VIr2Zn (space group P4/mmm, tetragonal), at p = 8 GPa by PET-MAD-S 1.6 (machine-learned potential) → lowest zone-centre optic mode frequency (negative when imaginary) 97.80 cm^-1
L10 CoPd by PBEsol → lowest zone-centre optic mode frequency (negative when imaginary) 171.3 cm^-1
LaHfNbO6 (space group P-31c, trigonal), -0.5% equibiaxial strain in (0001) by r²SCAN → lowest zone-centre optic mode frequency (negative when imaginary) 66.07 cm^-1, ⟨ε∞⟩ 4.304, mean long-wavelength refractive index 2.075, birefringence (ne − no) -0.171
Hg3PbS3Te (space group Pmn2_1, orthorhombic) by PBEsol → lowest zone-centre optic mode frequency (negative when imaginary) 10.04 cm^-1